According to HSE06@PBE, Pb4SSe2Te(001) (C2/m, No. 12) (7.1 Å film) (remark: doubtful: the cell's symmetry or starting geometry may have kept it from a lower structure) has a VBM depth below vacuum of 5.50 eV.